Within GGA-PBEsol, BaCaRu3O10 in #8 (remark: doubtful: the cell and its end members may not have kept one structure) is found to have an energy of mixing from Ba2Ru3O10 and Ca2Ru3O10 in the C2/m structure of 8.365 meV/atom.